At the r²SCAN level, AlBN2 (space group Pmn21) (biaxially strained by +2% in the (100) plane) shows a length of lattice vector a of 2.805 Å, a b-axis lattice constant of 5.117 Å, a c lattice constant of 4.608 Å, a D_calc of 3.304 g/cc, an average nearest-neighbor distance of 1.662 Å and a d_min(N–first shell) of 1.568 Å.
At the LDA level, VWMoRu (space group F-43m) shows a C44 of 118.7 GPa, a Poisson's ratio (Voigt–Reuss–Hill average) of 0.319, a longitudinal sound speed in the polycrystalline material of 6.062 km s⁻¹, a shear sound speed (polycrystalline) of 3.124 km s⁻¹ and an elastic Debye temperature θ_D of 431.4 K.